Computed values

[DFT (PBEsol)] hexagonal AuLuSi in P6_3mc: mass per unit volume = 11.86 g/cm³, mean distance to the closest neighbouring atom = 2.655 Å, lattice parameter a = 4.296 Å, unit-cell parameter c = 7.005 Å, mean bond length between the Lu site and its 12 nearest neighbours = 3.045 Å
[HISS+SOC] orthorhombic Ga2InAlO4F4 in Amm2: max. Γ phonon freq. (computed cell) = 772.6 cm^-1, ΔH_mix relative to AlGa3O4F4 (P3m1) and AlIn3O4F4 (P3m1) = 33.56 meV per atom